First-principles data

When AlIn3N2Sb2 [#35] (at a pressure of 3 GPa) is calculated with revTPSS, the density of electronic states g(E) within roughly 0.2 eV on either side of the Fermi level is 0.255 states/eV per atom.

When rocksalt NZr is calculated with PBEsol, the density of electronic states g(E) within roughly 0.2 eV on either side of the Fermi level is 0.326 states/eV per atom, the mean Fermi speed is 10.37 10⁵ m/s, the Young's modulus (Voigt–Reuss–Hill average) is 404.9 GPa, the elastic tensor component C12 is 110.1 GPa and the elastic tensor component C44 is 124.0 GPa. In the lab, it shows a Young's modulus of 500 GPa (cubic), a C12 of 88 GPa (rock salt) and a C44 of 138 GPa (rock salt).

When CRe2SiY [#63] is calculated with PBEsol, the density of electronic states g(E) within roughly 0.2 eV on either side of the Fermi level is 0.436 states/eV per atom.

We ran r2SCAN on a two-dimensional structure of Br2Fe (+1% in-plane biaxial strain) and found that its density of electronic states g(E) within roughly 0.2 eV on either side of the Fermi level is 0.916 states/eV per atom, its spin polarisation near the Fermi level is -100 %, its maximum spin magnetic moment on a single atom is 3.588 μ_B, its ΔE vs. the undeformed cell is 1.199 meV atom⁻¹ and its mean in-plane 2D stress (positive = tensile) is 0.509 N/m.

When La2Sb [I4/mmm] (+1% biaxial strain in the (001) plane) is calculated with BLYP, the density of electronic states g(E) within roughly 0.2 eV on either side of the Fermi level is 1.444 states/eV per atom.

When Ge2Lu [#65] (+2% biaxial strain in (100), no Poisson relaxation) is calculated with PBEsol, the density of electronic states g(E) within roughly 0.2 eV on either side of the Fermi level is 0.361 states/eV per atom, the ΔE vs. the undeformed cell is 8.362 meV atom⁻¹ and the mean in-plane normal stress in the tension-positive convention is 3.309 GPa.

We ran PBE on LaRu3Si2 [#191] (+4.5% (0001) biaxial strain) and found that its density of electronic states g(E) within roughly 0.2 eV on either side of the Fermi level is 0.521 states/eV per atom, its ΔE vs. the undeformed cell is 14.91 meV atom⁻¹ and its mean in-plane normal stress in the tension-positive convention is 1.426 GPa.

When AsSbSeTe2 [#44] is calculated with PBE, the density of electronic states g(E) within roughly 0.2 eV on either side of the Fermi level is 0.576 states/eV per atom.

When Bi2Cs [#227] is calculated with LDA (remark: doubtful), the density of electronic states g(E) within roughly 0.2 eV on either side of the Fermi level is 0.716 states/eV per atom.

We ran optB88-vdW on HfMoS3Te [#156] and found that its density of electronic states g(E) within roughly 0.2 eV on either side of the Fermi level is 0.241 states/eV per atom.

We ran LDA on InBN2 [P-6m2] and found that its density of electronic states g(E) within roughly 0.2 eV on either side of the Fermi level is 0.107 states/eV per atom.

We ran r2SCAN on Zn2FeSi [Fm-3m] (remark: not the ground state) and found that its density of electronic states g(E) within roughly 0.2 eV on either side of the Fermi level is 0.574 states/eV per atom, its mean Fermi speed is 4.659 10⁵ m/s, its spin polarisation near the Fermi level is -22.60 % and its maximum spin magnetic moment on a single atom is 2.180 μ_B.

We ran r2SCAN on NbO6Pb2Zr [#123] (at a pressure of 12 GPa) and found that its density of electronic states g(E) within roughly 0.2 eV on either side of the Fermi level is 0.412 states/eV per atom.

We ran r2SCAN on As2Cl2Na3Sb [#42] (at a pressure of 6 GPa) (remark: doubtful) and found that its density of electronic states g(E) within roughly 0.2 eV on either side of the Fermi level is 0.275 states/eV per atom.

We ran PBE on Mg2TlZn [F-43m] and found that its density of electronic states g(E) within roughly 0.2 eV on either side of the Fermi level is 0.467 states/eV per atom and its mean Fermi speed is 11.98 10⁵ m/s.

When BiLi2NbSe6 [#148] is calculated with WC, the density of electronic states g(E) within roughly 0.2 eV on either side of the Fermi level is 0.645 states/eV per atom.

When Ga3P5Sb2 [#160] is calculated with PBE, the density of electronic states g(E) within roughly 0.2 eV on either side of the Fermi level is 0.270 states/eV per atom.

When AlCuS2 [#38] is calculated with WC, the density of electronic states g(E) within roughly 0.2 eV on either side of the Fermi level is 0.166 states/eV per atom and the mean Fermi speed is 8.542 10⁵ m/s.

When AgWO3 [Pm-3m] is calculated with PBEsol, the density of electronic states g(E) within roughly 0.2 eV on either side of the Fermi level is 0.228 states/eV per atom.

When Al2CuIr [#123] (at a pressure of 8 GPa) is calculated with PBEsol, the density of electronic states g(E) within roughly 0.2 eV on either side of the Fermi level is 0.256 states/eV per atom and the mean Fermi speed is 7.224 10⁵ m/s.

We ran rev-vdW-DF2 on Br3Ca2PSn [#123] (remark: doubtful: the k-mesh, or the interpolation on it, may be too coarse) and found that its density of electronic states g(E) within roughly 0.2 eV on either side of the Fermi level is 0.109 states/eV per atom.

We ran revTPSS on MoSi4Ti [#38] and found that its density of electronic states g(E) within roughly 0.2 eV on either side of the Fermi level is 0.572 states/eV per atom.

We ran PBE on C2TaZr [#123] (+1.6% biaxial strain in (001), no Poisson relaxation) and found that its density of electronic states g(E) within roughly 0.2 eV on either side of the Fermi level is 0.294 states/eV per atom, its mean Fermi speed is 7.404 10⁵ m/s, its ΔE vs. the undeformed cell is 12.17 meV atom⁻¹ and its mean in-plane normal stress in the tension-positive convention is 10.03 GPa.

When HfS2Te2W [#187] is calculated with LDA, the density of electronic states g(E) within roughly 0.2 eV on either side of the Fermi level is 0.465 states/eV per atom.